DFT results

With r2SCAN+D3(BJ), we obtain for HfZrSnSe6 (space group R3) a ρ of 6.119 g/cm^3, a mean nearest-neighbour distance of 2.683 Å, a lattice parameter a of 6.576 Å, a lattice constant c of 18.75 Å, a mean nearest-neighbour (NN) distance of tin for a coordination number of 6 of 2.713 Å and a mean nearest-neighbour (NN) distance of zirconium for a coordination number of 6 of 2.701 Å. With r2SCAN, we obtain for NiP2 (space group P21/c) a ρ of 4.783 g/cm^3, a mean nearest-neighbour distance of 2.180 Å, a lattice parameter a of 6.016 Å, a lattice parameter b of 4.420 Å, a lattice constant c of 7.134 Å and an interaxial angle β in the conventional cell of 118.0 deg. As measured, NiP2 (C2/c) has a density of 4.576 g/cm³ (x-ray).